DFT results

We ran r2SCAN, intrinsic part, bands filled at 300 K on Pd7Au4Cd [#2] and found that its r2SCAN spin Hall conductivity with spin polarization parallel to the spin current is 119 ħ/e S/cm and its σ_SH (r2SCAN) is 578 ħ/e S/cm.
When C15 LaIr2 is calculated with r2SCAN, intrinsic part, bands filled at 300 K, the r2SCAN spin Hall conductivity with spin polarization parallel to the spin current is 0 ħ/e S/cm and the σ_SH (r2SCAN) is -127 ħ/e S/cm.